DFT results

| formula | space group | functional | vt (polycrystal) [km/s] | Debye temperature (elastic) [K] |
|---|---|---|---|---|
| Al₂Ga₂O₈Si | #12 | PBEsol | 4.726 | 727.9 |
| ordered InSb₀.₂₅As₀.₇₅ | #215 | PET-OMat-S (machine-learned potential) | 2.070 | 217.9 |
| ordered Mg₀.₅Zn₀.₅SiO₃ | #15 | PBEsol | 4.063 | 603.7 |
| CoNi2Fe | P4/mmm | EAM (force field) | 2.712 | 404.9 |
| Co₃Ni₃Pt₂ | #12 | MACE-MPA-0 (machine-learned potential) | 2.964 | 425.2 |
| ordered Cs₀.₂₅Rb₀.₇₅Cl | #229 | vdW-DF-cx | 1.980 | 210.7 |
| InO₇ScSi₂ | #5 | PBE | 4.016 | 582.0 |
| ordered Mg₀.₇₅Zn₀.₂₅F₂ | #71 | SevenNet-l3i5 (machine-learned potential) | 3.616 | 531.1 |
| Hf3ZrN4 | Pm-3m | SevenNet-0 (machine-learned potential) | 2.847 | 417.8 |
| ordered In₀.₅Al₀.₅As₀.₂₅Sb₀.₇₅ | #6 | PBEsol | 2.177 | 232.5 |
| InO₃Sc | #33 | MACE-MPA-0 (machine-learned potential) | 3.614 | 522.4 |
| Cs2Rb3KBr6 | Cmmm | PBE | 1.316 | 129.7 |
| ordered InAl₀.₅Ga₀.₅O₃ | #146 | SevenNet-l3i5 (machine-learned potential) | 3.510 | 521.9 |
| ordered In₀.₅Ga₀.₅AlO₃ | #8 | SevenNet-0 (machine-learned potential) | 3.399 | 507.7 |
| ordered In₀.₇₅Ga₀.₂₅As₀.₇₅P₀.₂₅ | #38 | PBEsol | 2.359 | 264.2 |
| Ru₃Sc₂Ti | #164 | PET-OMat-S (machine-learned potential) | 2.853 | 379.2 |
| CeO₈Zr₃ | #221 | PBEsol | 3.897 | 577.3 |
| ordered Al₀.₅Ga₀.₅P₀.₅As₀.₅ | #6 | GFN1-xTB (tight binding) | 2.975 | 351.0 |
| LaSc2S3 | Immm | SevenNet-l3i5 (machine-learned potential) | 2.816 | 345.0 |
| TaVNbN3 | P3 | PET-OMat-S (machine-learned potential) | 4.089 | 609.7 |
| Au₂LiMg₃ | #164 | MACE-MPA-0 (machine-learned potential) | 1.924 | 243.9 |
| Ba3SrSi8 | R32 | PET-MAD-S 1.6 (machine-learned potential) | 2.789 | 316.2 |
| AlN₄Ti₂Y | #111 | PET-MAD-S 1.6 (machine-learned potential) | 4.093 | 581.3 |
| HfSi2GeO8 | P-1 | MACE-MPA-0+D3(BJ) (machine-learned potential) | 4.796 | 754.3 |
| CuGaSSe | #9 | PBEsol | 2.578 | 317.2 |
| Hf₂O₈TiV | #2 | PET-OMat-S (machine-learned potential) | 3.810 | 559.2 |
| Mg2Cd6Se4Te3S | Cm | MACE-MPA-0+D3(BJ) (machine-learned potential) | 1.591 | 171.5 |
| L12 CuPd₃ | - | PET-OMat-S (machine-learned potential) | 2.089 | 287.4 |
| ordered NaO₃I₀.₅Br₀.₅ | #4 | MACE-MPA-0 (machine-learned potential) | 1.996 | 259.2 |
| ordered Cd₀.₅Mg₀.₅Al₀.₅Ga₁.₅O₄ | #160 | SevenNet-0 (machine-learned potential) | 3.302 | 494.6 |
| AlGa₂In₂N₆Sc | #1 | PET-OMat-S+D3(BJ) (machine-learned potential) | 3.597 | 508.2 |
| Y4Ni3PtSb4 | P-43m | PBE | 2.632 | 310.0 |